DFT results

* chalcopyrite copper indium ditelluride: HSEsol calculated E$_g$ (direct) 1.05 eV, calculated band gap with SOC 0.79 eV, ρ 6.11 g/cc, energy relative to competing phases -64 meV atom⁻¹; vs expt.: band gap = 0.95 eV (chalcopyrite, 298 K), density = 6.1 g/cm³ (chalcopyrite)